With r²SCAN, we obtain for an O atom (bonded to 3 Ga and 1 Zn; to 2 Ga and 1 Zn without the defect; 2.44 Å from the defect) at interstitial H (charge -1; as H on metal; nearest metals Ga at 1.6 Å, Ga at 2.0 Å, Ga at 2.5 Å, Ga at 3.1 Å and Zn at 3.4 Å) in amorphous gallium zinc oxide with an atomic Ga:Zn ratio of 2:1 (remark: such values missed their lab check; a learned potential made the glass; usually not the lowest form at this charge) a ¹⁷O quadrupole coupling constant (C_Q) of 2.59 MHz and an asymmetry η_Q of the quadrupole coupling tensor of 0.89.